First-principles data

Q: What does ωB97X-D3(BJ) give for Pt(CH3)2(CO)2 + SiH2Cl2 → PtH(SiHCl2)(CH3)2(CO)2 (gas phase, oxidative addition)?
A: The net charge on the Pt atom in reactant 1 by Hirshfeld partitioning is 0.27 e, the d(Si–H) of the reacting bond in the second reactant is 1.47 Å, the Mayer bond index for the Si-H bond that reacts in the second reactant is 0.94 and the Si Hirshfeld charge (reactant 2) is 0.35 e.